* β-Sn, +2% biaxial strain in the (001) plane, other dimensions held: r2SCAN density of electronic states g(E) within roughly 0.2 eV on either side of the Fermi level 0.468 states/eV per atom, mean magnitude of the group velocity on the Fermi surface 13.04 10⁵ m/s, orientationally averaged unscreened plasma frequency 8.920 eV, intraband plasma frequency ωp (E ∥ ab) 9.212 eV, bare c-axis plasma frequency ωp,c 8.305 eV, ρ × λ (directional average) 8.746 10⁻¹⁶ Ω m²